According to r2SCAN+rVV10, RP Ca<sub>3</sub>Zr<sub>2</sub>O<sub>7</sub> ((001) film at 0% biaxial strain, space group Cmc21) (remark: not checked against measurements) has a ΔE<sub>strain</sub> relative to the unstrained structure of 32.2 meV per formula unit and an average in-plane stress (tensile positive) of -0.1 GPa.

At the transition-state theory on r2SCAN+rVV10 level, the reaction HfCl4 → HfCl3* + Cl* at a full inhibitor layer of ethanol (bound by EtOH → C2H5O* + ½ H2; 6.7 per nm²), less one molecule per cell, on clean W(110) surface (1.48 nm² slab cell, gas phase at 10 Pa) (remark: not checked against measurements; from a constrained structure, not a true saddle; the inhibitors move aside, over an unknown barrier; the reference layer relaxed to a lower form; the top may be a constrained point on the way into the layer; with estimated vibrations) shows a log10(net TOF / s⁻¹) at 150 °C, without competing reactions of -2.0, a log10(net TOF / s⁻¹) at 250 °C, without competing reactions of -1.7 and a log10(net TOF / s⁻¹) at 350 °C, without competing reactions of -1.5.

According to harmonic transition-state theory on RPBE//rev-vdW-DF2, the reaction Ru(dmpd)* → Ru(CH3C(CH)CHC(CH2)CH3)* + H* on Ru(10-15) (dmpd: 2,4-dimethylpentadienyl) has a log10(k<sub>f</sub>/s⁻¹) at 200 °C of 2.3, a log10(k<sub>f</sub>/s⁻¹) at 300 °C of 4.1, a log10(k<sub>f</sub>/s⁻¹) at 400 °C of 5.5 and a log10 of the reverse rate coefficient in s⁻¹ per surface site at 300 °C, for unit coverages of the reacting species of -0.2.

According to r2SCAN+rVV10, pseudomorphic Cu on fcc Co(111) (1 monolayer) has a surface work function of 5.04 eV, a shortest adlayer–Co(substrate) interatomic distance, first adlayer of 2.52 Å, a net atomic charge from Bader analysis, per first-layer atom of -0.05 e, a top-layer spin magnetic moment per atom (Hirshfeld, absolute value) of 0.02 μB and a d-band center of the top layer relative to the Fermi level of -2.69 eV.

At the scalar-relativistic r2SCAN level, an isolated pair of neutral He and Rb atoms (lowest electronic state found) shows an E<sub>HOMO</sub> at R = 0.3 Å of -3.61 eV, an E<sub>HOMO</sub> at R = 0.35 Å of -3.47 eV, an E<sub>HOMO</sub> at R = 0.4 Å of -3.24 eV, an E<sub>HOMO</sub> at R = 0.45 Å of -3.05 eV, an E<sub>HOMO</sub> at R = 0.5 Å of -2.95 eV and an E<sub>HOMO</sub> at R = 0.6 Å of -2.93 eV.

According to LAK, LaPdSb (P6<sub>3</sub>/mmc) (geometry optimized at the r²SCAN level) (remark: without dispersion, so weakly bound layers or chains may lie too far apart) has an average Fermi velocity of 3.88 ×10⁵ m/s.

At the r2SCAN+rVV10 level, a shorted capacitor of tetragonal (P4mm) BaTiO3 (001) between Ni-ended NiAl(001) electrodes (17 cation planes thick, ending in TiO2, CsCl-type NiAl strained to fit the film, abrupt single-domain model) (remark: this method missed its lab check; carriers spilled into the film in r2SCAN+rVV10, so barriers and fields reflect a pinned band edge, not the interface; includes any change in the interface's bonding) shows a ΔΦ<sub>B</sub> for electrons (P away from electrode − P toward electrode) of 0.37 eV, an n-type Schottky barrier shift for P away from the electrode relative to P toward it, rescaled to a thick ferroelectric layer of 0.48 eV and an effective screening length of 0.062 Å.

According to scalar-relativistic ωB97M-V, an isolated neutral Sc–Sn atom pair (lowest state found, E(AB) − E(A) − E(B)) (remark: not checked against measurements) has an interatomic potential at 1.2 Å of 74.50 eV, an interatomic potential at 1.3 Å of 50.39 eV, an interatomic potential at 1.4 Å of 34.09 eV, an interatomic potential at 1.5 Å of 22.76 eV, an interatomic potential at 1.6 Å of 15.08 eV and an interatomic potential at 1.8 Å of 6.352 eV.

At the DD-r2SCAN level, B replacing Hf in monoclinic hafnium dioxide (net spin moment: 2 μB for charge +1, 1 μB for charge 0) (remark: it has rearranged away from the named sites; the same atoms are lower as another defect; such values missed their lab check) shows a vertical PL energy, conduction band electron captured by the defect at q = +1 of 4.22 eV.

At the TASK on r2SCAN geometries level, SiGe (F-43m) with B on 0.926% of the Ge sites (2.2×10²⁰ cm⁻³) (ordered alloy, periodic array of neutral dopants, at the undoped r2SCAN lattice, no spin-orbit coupling) (remark: the same calculation in HSE06 missed its lab check) shows a calculated carrier-induced bandgap shift at matched hole density (undoped host, uniform neutralising background) of 0.005 eV, a m*<sub>opt</sub> (undoped host + jellium, same hole concentration) of 0.264 m_0 and an unscreened plasma energy of the undoped host at the same hole concentration with a jellium background of 1.06 eV.

According to LC-ωPBE, Si dangling bond back-bonded to two Si and one O near the Al<sub>2</sub>O<sub>3</sub>/Si(001) interface (0.6 Å into the Si from interface 1, the upper (001) face of Si against Al2O3, total charge 0, reaction: Si• + HF → Si-F + H) (remark: one path at one site in one model; a route with other bond changes is lower; the released atom ends up bonded, not free; not checked against measurements) has a relative energy of the transition state (zero: separated neutral dangling bond and HF gas molecule) of 1.39 eV.

According to r2SCAN+rVV10, wurtzite AlN with Ca on 16.7% of the cation sites and Zr on 16.7% of the cation sites ((0001) film at 0% biaxial strain, one quasi-random Al32Ca8Zr8N48 cell) (remark: not checked against measurements) has an ε<sub>⊥</sub>^S (static, E ⊥ c) of 10.23 and a static dielectric constant along c at fixed strain of 13.37.

According to r2SCAN meta-GGA, V_O with added N near the a-HfO<sub>2</sub>/a-In<sub>3</sub>GaZn<sub>2</sub>O<sub>8</sub> interface (depth in a-HfO<sub>2</sub> = 0.0 Å, relative to interface 2) (remark: one site in one model; one charge is only metastable; the glass itself may hold the carrier; includes a wider rearrangement of the stack; the same calculation in HSE06 missed its lab check) has a trap energy E<sub>T</sub> − E<sub>V</sub> for the +2/+1 transition, with respect to the a-In<sub>3</sub>GaZn<sub>2</sub>O<sub>8</sub> valence band of 1.41 eV.

At the r2SCAN+rVV10 level, NF3 adsorbed on α-quartz SiO2(0001) with 9.7 geminal silanols per nm² (coverage 0.70 per nm², intact) (remark: this method missed its lab check) shows an energy of adsorption, negative when adsorption is favorable of -0.22 eV.

According to ωB97M-V//r2SCAN+rVV10, AlMe3 adsorbed on fluorinated bixbyite In2O3(111), with 10.1 F per nm² (molecular adsorbate, areal density 0.56 nm⁻²) (remark: not checked against measurements; partly dissociated, with a bond stretched by over 18%; one of several forms of this termination; at best metastable, as a reacted form is lower in r2SCAN+rVV10) has an adsorption energy relative to ½ Al2Me6 of -1.70 eV.

At the ωB97M-V//ωB97X-D3(BJ) level, the gas-phase reaction MoCl5 + Si(OH)(OSiH3)3 → Mo(OH)Cl4 + SiCl(OSiH3)3 (second reactant: a molecular model of a lone silanol; surface modeled: silica) (remark: not checked against measurements) shows an activation enthalpy ΔH‡ at 298 K for the doublet pathway from isolated reactants of 32.8 kJ/mol.